First-principles data

SrZn3Sb3 (P63/m)
functional: r²SCAN+rVV10
real relative permittivity (n² − k²) at 633 nm: 8.7
dielectric loss factor ε″ at 633 nm wavelength: 3.2

UNi2P2 (I4/mmm)
functional: r²SCAN
real relative permittivity (n² − k²) at 633 nm: -2.3
dielectric loss factor ε″ at 633 nm wavelength: 20

LaBi2Cu2O4Te2 (I4/mmm)
functional: r²SCAN+rVV10
real relative permittivity (n² − k²) at 633 nm: 7.9
dielectric loss factor ε″ at 633 nm wavelength: 3.0

La4GeTe3 (Cmmm)
functional: r²SCAN+rVV10
real relative permittivity (n² − k²) at 633 nm: 4.4
dielectric loss factor ε″ at 633 nm wavelength: 6.4

Hf2ZrTaN (P4/mmm)
functional: r²SCAN
real relative permittivity (n² − k²) at 633 nm: -1.2
dielectric loss factor ε″ at 633 nm wavelength: 20

Pt3Au2Ga8 (Cmmm)
functional: r²SCAN
real relative permittivity (n² − k²) at 633 nm: -8.6
dielectric loss factor ε″ at 633 nm wavelength: 23

Ca2YPt (Amm2)
functional: r²SCAN
real relative permittivity (n² − k²) at 633 nm: -9.1
dielectric loss factor ε″ at 633 nm wavelength: 10

titanium monoselenide (P21/m)
functional: r²SCAN+rVV10
real relative permittivity (n² − k²) at 633 nm: -0.10
dielectric loss factor ε″ at 633 nm wavelength: 14

TaPt6Al (P4/mmm)
functional: r²SCAN
real relative permittivity (n² − k²) at 633 nm: 17
dielectric loss factor ε″ at 633 nm wavelength: 32

SrAg3Al (Cmcm)
functional: r²SCAN
real relative permittivity (n² − k²) at 633 nm: -13
dielectric loss factor ε″ at 633 nm wavelength: 14

Pd2Te (Pnma)
functional: r²SCAN
real relative permittivity (n² − k²) at 633 nm: -4.8
dielectric loss factor ε″ at 633 nm wavelength: 13

Pd2ZrAl (R-3m)
functional: r²SCAN
real relative permittivity (n² − k²) at 633 nm: 0.91
dielectric loss factor ε″ at 633 nm wavelength: 11

AgGaAl (P3m1)
functional: r²SCAN
real relative permittivity (n² − k²) at 633 nm: -20
dielectric loss factor ε″ at 633 nm wavelength: 26

Mg3TaRh4 (Pmmm)
functional: r²SCAN
real relative permittivity (n² − k²) at 633 nm: 0.99
dielectric loss factor ε″ at 633 nm wavelength: 21

AgBiAuSe3 (P21/m)
functional: r²SCAN+rVV10
real relative permittivity (n² − k²) at 633 nm: 12
dielectric loss factor ε″ at 633 nm wavelength: 8.8

Fe3Co (I4/mmm)
functional: r²SCAN
real relative permittivity (n² − k²) at 633 nm: -2.6
dielectric loss factor ε″ at 633 nm wavelength: 21